crystal & symmetry & theory & remark & enthalpy of formation [eV per atom] \\
\hline
Hg$_4$CdSSe$_4$ & #44 & vdW-DF2 & - & -0.14 \\
MoP$_4$ & #15 & PET-MAD-S 1.6 (machine-learned potential) & - & -0.39 \\
YPt$_2$Zn$_3$ & #44 & MACE-MPA-0 (machine-learned potential) & - & -0.71 \\
RuNiP & #189 & DFT (r2SCAN) & - & -0.50 \\
CaAgF$_4$ & #140 & vdW-DF-cx & doubtful: it includes the strain energy of another functional's geometry & -2.58 \\
Ti$_4$BN$_3$ & #166 & PET-OMAD-S (machine-learned potential) & - & -1.61 \\
BeZnTe$_2$ & #26 & r2SCAN+rVV10 & doubtful: it includes the strain energy of another functional's geometry & -0.48 \\
Rb$_2$V$_2$Br$_5$Cl & #38 & MACE-MPA-0 (machine-learned potential) & not the ground state & -1.41 \\
PbSbO$_2$Br & #63 & BEEF-vdW & - & -1.36 \\
Ti$_3$Mo$_3$Au$_2$ & #155 & DFT (r2SCAN) & - & -0.20 \\
TaWN$_2$ & #31 & hybrid DFT (HSE06) & doubtful: it includes the strain energy of another functional's geometry & -0.35 \\
ordered Mg$_{0.875}$Zn$_{0.125}$O & #47 & revTPSS & doubtful: it includes the strain energy of another functional's geometry & -2.62 \\